Within r²SCAN+rVV10, the etch step (*Ge)(*Si)GeH2 → the surface without it + GeH2(g) (GeH2 leaving; once the site has reacted with 1 H2) on (2×1) Si0.5Ge0.5(100) with one hydrogen atom chemisorbed on each atom of the surface dimers (at the Ge that starts bonded to H at 1.53, H at 1.54, Si at 2.39 and Ge at 2.43 Å, whose 2.39 Å bond breaks, whose 2.43 Å bond breaks, 1.22 nm² cell) (remark: one random arrangement of the alloy) is found to have a ΔZPE of reaction to the separated products of -0.17 eV.

The band of the O-C stretch of CH2 bonded to C and O (mixed with the C-C stretch of CH3 bonded to C; one mode per cell) at the reacting site after the step O-H* + SiMe3(OEt) → O-SiMe2(OEt)* + CH4 on amorphous SiO2 surface with 4.1 OH groups per nm² (cell area 1.5 nm²) was studied in rev-vdW-DF2 (remark: not checked against measurements; one small patch, and a learned potential made the glass; the product may have lower forms), where its absolute IR intensity A per cell (E-field perpendicular to the surface) equals 1.5 km/mol.

Within HSE06 on r²SCAN geometries, an O atom (bonded to 1 In and 3 Zn; 3.14 Å from the defect) (the lower in coupling of 2 such) at an O vacancy (charge 0; the missing O was bonded to 1 In, 1 Ga and 2 Zn; nearest metals Ga at 1.4 Å, Zn at 1.6 Å, Zn at 1.7 Å, In at 2.7 Å and Zn at 3.3 Å) in amorphous multicomponent oxide with In, Ga and Zn cations in a mole ratio of 5:1:6 (remark: such values missed their lab check; a learned potential made the glass) is found to have a ¹⁷O quadrupole coupling constant (C_Q) of -2.90 MHz.

Within rev-vdW-DF2//r²SCAN+rVV10, the ligand transfer O* + COF2 → O-COF* + F*, which hands F to a top Sn atom (originally bonded to 5 O) on adsorbate-free rutile-type SnO2(110) (1.29 nm² surface cell) (remark: not checked against measurements; sensitive to the slab's thickness) is found to have a binding energy of the reactant on the surface before reaction (negative if bound) of -1.31 eV and an energy of the product relative to the separated reactants of -2.18 eV.

the product complex of the gas-phase ligand exchange Al(CH3)2Cl + Al(N(CH3)2)3 → Al(N(CH3)2)(CH3)Cl + Al(N(CH3)2)2(CH3) (singlet) was studied in PW6B95-D3(BJ)//ωB97X-D3(BJ) (remark: not checked against measurements), where its ΔH(298 K) relative to separated reactants equals -249.1 kJ/mol.

Cl_C-H_i in 4H-carborundum (at the h site of C, total magnetic moment 0 μ_B for q = 0 and 1 μ_B for q = -1) was studied in DD-r²SCAN + one-dimensional multiphonon theory with HSE06 coupling (remark: a lower electronic state was found; the carrier changes its orbital on the way; depends on the cell's size; from an extrapolated curve; such values missed their lab check badly, and real capture can be far faster), where its direct MPE electron capture cross section at room temperature (initial charge 0) equals 2.2e-15 cm².

Within r²SCAN+rVV10, the band of the Mo-F stretch of F bonded to Mo and Ru (the higher in wavenumber of 2 such; one mode per cell) at the reacting site after the step MoF6 → MoF5* + F* on clean Ru(0001) (cell area 1.0 nm²) (remark: the product may have lower forms) is found to have an average interatomic distance in the bonds that stretch of 1.983 angstrom and an axial component of the bond's Cartesian interatomic force constant of 10.9 eV/Å².

Within rev-vdW-DF2, atomic O adsorbed on Si-terminated TaSi2(10-12) precovered with 11.8 O per nm² (surface cell area 1.53 nm²) (remark: the surface itself rearranges; the layer rearranges into a lower form than its reference; the layer has a lower arrangement that the search missed) is found to have a Bader net charge Q_ads of -1.60 e, a work function change upon adsorption, ΔΦ of 0.16 eV and a largest harmonic frequency of the adsorbed species of 641 cm-1.

Within ωB97M-V/C-PCM//B3LYP-D4, the aqueous cleavage of the Ge-Ge bond of Ge(GeH3)3-GeH3 (a cluster model of germanium) by HF with H3O⁺ (1 mol dm⁻³ preassociated etchant, 3 further water molecules treated explicitly, direct adduct-free route, not the lowest-lying one located) (remark: this method missed its lab check; ωB97M-V's barriers for Ge and SiGe are far above those from measured etch rates) is found to have a Gibbs free energy barrier at 25 °C (largest rise from the reactants or any preceding minimum) of 198.8 kJ/mol.

A Ga atom (bonded to 4 O; 3.05 Å from the defect) at interstitial H (charge +1; as a hydroxyl; nearest metals Ga at 2.4 Å, Ga at 2.4 Å, Ga at 2.8 Å, Zn at 3.0 Å and Ga at 3.1 Å) in amorphous multicomponent oxide with In, Ga and Zn cations in a mole ratio of 1:4:1 was studied in HSE06 on r²SCAN geometries (remark: such values missed their lab check; a learned potential made the glass), where its ⁷¹Ga QCC (C_Q) equals -11.6 MHz.

Dissolved Re in Zr in P63/mmc was studied in PBEsol on r²SCAN geometries (remark: the same calculation in r2SCAN missed its lab check on differences between solutes), where its Q_vac (equilibrium, from the most stable site) equals 2.94 eV.

Within RPBE at r²SCAN's lattice, S_N-Zn_Ga in alpha-gallium(III) nitride (charge 0, Cs symmetry, local vibrational mode: the 2nd highest of 3, in a phonon gap) (remark: its lab check passed, but had no case like this) is found to have a harmonic frequency of 409 cm-1.

Within r²SCAN+rVV10 on rev-vdW-DF2 geometries, an ordered monolayer of the carboxylic acid C12H25NO2 (R-COOH → RCOO* + ½ H2, R = 11-aminoundecyl) on clean Ta(110) (molecular coverage 5.21 nm⁻², 2 per periodic cell) (remark: not checked against measurements) is found to have a work function of the bare surface of 5.00 eV.

the reaction Al(CH3)2Cl* → Al(CH3)Cl* + CH3* on Al/Co-terminated CoAl(110) precovered with 6.6 CO per nm² (0.91 nm² cell) was studied in r²SCAN+rVV10//rev-vdW-DF2 (remark: the same calculation in rev-vdW-DF2 missed its lab check on clean surfaces' barriers; the saddle has no imaginary mode on a rigid slab; the layer rearranges into a higher form than its reference, and a lower one may exist; the slab's lower magnetic state isn't used), where its energy barrier for the surface reaction from the adsorbed initial state equals 0.01 eV and its energy of the activated complex relative to the reactant in the gas phase equals -1.11 eV.

Within HSE06, Sc_Hf in HfO2 (hafnium dioxide) in Pca21 (charge +1, spin 1, about C1 symmetry, nucleus: Sc with 7 O at 2.08 to 2.28 Å, part of the defect, 2.15 Å from the atom with the most spin) (remark: transition-metal guests' couplings missed their lab check; a lower, rearranged state exists; the electron may be partly the host's own) is found to have a weakest principal component of the scandium-45 hyperfine interaction of -11.1 MHz, an intermediate-magnitude principal value of the ⁴⁵Sc hyperfine tensor of -11.9 MHz, a scandium-45 principal hyperfine parameter of greatest magnitude of -12.5 MHz and a core spin-polarisation part of the isotropic HFCC of scandium-45 of 1.27 MHz.

Within LAK on r²SCAN geometries, an O atom (bonded to 4 In at 2.11 to 2.28 Å) in amorphous multicomponent oxide with In, Ga and Zn cations in a mole ratio of 5:1:3 (quenched sample no. 5, free of defects) (remark: such values missed their lab check; a learned potential made the glass) is found to have a ¹⁷O quadrupole coupling constant (C_Q) of 1.86 MHz.

An O atom (bonded to 1 Ga and 3 Zn; 3.04 Å from the defect) at an O vacancy (charge 0; the missing O was bonded to 2 In, 1 Ga and 1 Zn; nearest metals In at 2.3 Å, In at 2.4 Å, Zn at 2.5 Å, Ga at 3.0 Å and Zn at 3.2 Å) in amorphous In-Ga-Zn oxide (In:Ga:Zn = 2:1:3) was studied in LAK on r²SCAN geometries (remark: such values missed their lab check; a learned potential made the glass), where its ¹⁷O quadrupole coupling constant (C_Q) equals -3.28 MHz.

the [MoO(NO3)(OH)2(H2O)2] species in an aqueous medium (distorted octahedral, doublet, ligand bound by 1 O; ligand, in any protonation state: nitrate) was studied in B3LYP-D4/C-PCM with no outer waters, where its highest normal-mode frequency (harmonic) equals 3821 cm-1.

Within RPBE//rev-vdW-DF2, breakdown of CHCHCCC already adsorbed on Co/Si-terminated CoSi2(110) into C2H2* and CCC* (remark: not checked against measurements) is found to have a reaction energy relative to isolated adsorbed species, without coadsorbate interactions of 1.11 eV.

Within GGA-PBEsol, the band of the antisymmetric N-C stretch of CH3 bonded to N (mixed with the rock of CH3 bonded to N; the lower in wavenumber of 2 such; one mode per cell) at the reacting site after the step N-H* + Hf(NMe2)4 → N-Hf(NMe2)3* + HNMe2 on amorphous Si3N4 slab bearing 4.3 NH2 and 4.3 NH per square nanometer of surface (cell area 1.2 nm²) (remark: such values missed their lab check in r2SCAN+rVV10; one small patch, and a learned potential made the glass; the product may have lower forms) is found to have a harmonic vibrational frequency of 1015 cm-1.

the reactant complex of the gas-phase protolysis Mo(NH2)2Cl2 + NH3 → Mo(NH2)3Cl + HCl (triplet) was studied in ωB97M-V//ωB97X-D3(BJ) (remark: not checked against measurements), where its ΔH(298 K) relative to separated reactants equals -125.6 kJ/mol.

An H atom (neighbours Ga at 1.61 Å (which has 3 O), In at 2.02 Å (4 O); nearest O at 2.40 and 2.51 Å) at an O vacancy with one H 4.1 Å away (charge 0; as H on metal; the missing O was bonded to 1 In, 1 Ga and 1 Zn; the metals nearest to the vacant site are In at 2.2 Å, Zn at 2.3 Å, In at 2.5 Å, Zn at 2.5 Å and Zn at 3.2 Å) in amorphous InGaZnO4 cooled from the melt at 3 K/ps was studied in HSE06 on r²SCAN geometries (remark: not checked against measurements; a learned potential made the glass; the structure isn't a minimum in HSE06; it may ionize in a larger cell; this form is never the stable one in HSE06), where its isotropic hyperfine coupling a_iso(¹H) equals 12.7 MHz, its smallest-magnitude principal value of the ¹H hyperfine tensor equals 11.4 MHz, its middle eigenvalue of the ¹H hyperfine matrix (ordered by magnitude) equals 11.9 MHz and its ¹H hyperfine coupling tensor principal component (largest in magnitude) equals 14.6 MHz.

Within PBEsol on r²SCAN+rVV10 geometries, a free-standing (011) slab of polar orthorhombic (Pca21) ZrO2 with 8 cation layers (polar axis ∥ c, adsorbate-free) (remark: not checked against measurements) is found to have a parent bulk phase energy with the monoclinic (P21/c) bulk set to zero of 52.3 meV per cation.

the gas-phase abstraction Ru(CH2CHCH2)2(cod) + CH3 → Ru(cyclo[CH2CH2CHCHCH2CHCHCH])(CH2CHCH2)2 + CH4 (cod: 1,5-cyclooctadiene) was studied in ωB97M-V//ωB97X-D3(BJ) (remark: this method missed its lab check on activation energies), where its enthalpy barrier at 298 K with respect to the free reactants on the doublet potential energy surface equals 34.8 kJ/mol.